{"formula": "monoclinic Co3Si2Ge2", "sg": "Cm", "xc": "PBEsol", "remark": "doubtful: the cell and its end members may not have kept one structure", "Co3Ge4–Co3Si4 mixing energy (C2/m endmembers as reference) [meV atom⁻¹]": 12.59}